C4H6O2S2 (P-1)
functional: r2SCAN+rVV10
electron mass (at 13° from [1−10]): 3.2 m_e
electron mass (at 13° from c): 12 m_e
electron mass (at 10° from [110]): 36 m_e

CH$_{6}$N$_{5}$NaO$_{3}$ (#15)
functional: r2SCAN+rVV10
electron mass (at 2° from c): 3.1 m_e
electron mass (at 2° from the normal to the bc plane): 6.4 m_e

YBiFe$_{2}$O$_{6}$ (#146)
functional: r2SCAN+U
electron mass (in the ab plane): 5.1 m_e
electron mass (along c): 2.6 m_e

Ba$_{2}$SnS$_{4}$ (#11)
functional: r2SCAN+rVV10
electron mass (along b): 0.43 m_e
electron mass (at 18° from c): 0.63 m_e
electron mass (at 18° from the normal to the bc plane): 0.97 m_e

Cs$_{3}$Rb(SeO$_{3}$)$_{2}$ (#164)
functional: r2SCAN+rVV10
electron mass (in the ab plane): 2.5 m_e
electron mass (along c): 3.2 m_e

CaLa2H8 (Immm)
functional: r2SCAN
electron mass (along c): 0.65 m_e
electron mass (along a): 0.83 m_e
electron mass (along b): 1.4 m_e

C$_{12}$H$_{13}$BN$_{8}$ (#4)
functional: r2SCAN+rVV10
electron mass (along b): 6.2 m_e
electron mass (along a): 12 m_e

FrAs$_{2}$ (#12)
functional: r2SCAN+rVV10
electron mass (along b): 0.11 m_e
electron mass (at 2° from c): 0.29 m_e
electron mass (at 2° from the normal to the bc plane): 1.4 m_e

GeSi2As3 (C2/m)
functional: r2SCAN+rVV10
electron mass (at 20° from the normal to the ab plane): 0.24 m_e
electron mass (along b): 0.37 m_e
electron mass (at 6° from [10−1]): 1.5 m_e

Rb2SbBr5 (I4mm)
functional: r2SCAN+rVV10
electron mass (in the ab plane): 0.90 m_e
electron mass (along c): 0.84 m_e

K$_{3}$Ce$_{3}$ZrS$_{8}$ (#166)
functional: r2SCAN+rVV10
electron mass (in the ab plane): 0.76 m_e
electron mass (along c): 1.9 m_e

orthorhombic LaLuO$_{3}$
functional: r2SCAN
electron mass (along a): 2.2 m_e
electron mass (along b): 2.3 m_e
electron mass (along c): 8.7 m_e

HgSb$_{4}$Se$_{7}$ (#164)
functional: r2SCAN+rVV10
electron mass (in the ab plane): 0.13 m_e
electron mass (along c): 0.17 m_e

K2MnBr4Cl2 (I4/mmm)
functional: r2SCAN+U+rVV10
electron mass (in the ab plane): 0.95 m_e
electron mass (along c): 0.84 m_e

NH$_{4}$BAsO$_{4}$F (#9)
functional: r2SCAN+rVV10
electron mass (along b): 0.60 m_e
electron mass (at 9° from [10−1]): 0.66 m_e
electron mass (at 29° from the normal to the bc plane): 0.69 m_e

BaCoCr$_{2}$O$_{8}$ (#12)
functional: r2SCAN+U
electron mass (along b): 1.2 m_e
electron mass (at 3° from a): 2.0 m_e
electron mass (at 3° from the normal to the ab plane): 4.3 m_e

GdY3O6 (C2)
functional: r2SCAN
electron mass (along b): 0.62 m_e
electron mass (across that direction): 0.63 m_e

ordered Rb$_{0.2}$K$_{0.8}$H (#12)
functional: r2SCAN
electron mass (along b): 0.50 m_e
electron mass (at 12° from [101]): 0.53 m_e
electron mass (at 8° from [10−1]): 0.56 m_e

C$_{10}$H$_{10}$O$_{4}$ (#2)
functional: r2SCAN+rVV10
electron mass (at 4° from a): 2.1 m_e
electron mass (at 12° from the normal to the ab plane): 3.8 m_e

C$_{28}$H$_{28}$MnN$_{6}$O$_{12}$ (#2)
functional: r2SCAN+rVV10
electron mass (at 19° from the normal to the ab plane): 3.6 m_e
electron mass (at 17° from a): 8.5 m_e

Nb$_{3}$SI$_{3}$Br$_{3}$Cl (#156)
functional: r2SCAN+rVV10
electron mass (in the ab plane): 4.7 m_e
electron mass (along c): 1.2 m_e

SrTe$_{2}$O$_{5}$ (#14)
functional: r2SCAN
electron mass (at 9° from [101]): 0.68 m_e
electron mass (along b): 0.90 m_e
electron mass (at 4° from [10−1]): 2.8 m_e

RbPt$_{2}$Se$_{3}$ (#166)
functional: r2SCAN+rVV10
electron mass (in the ab plane): 0.33 m_e
electron mass (along c): 0.66 m_e

AgInGeS₄ (I-4, No. 82)
functional: r2SCAN+rVV10
electron mass (in the ab plane): 0.25 m_e
electron mass (along c): 0.33 m_e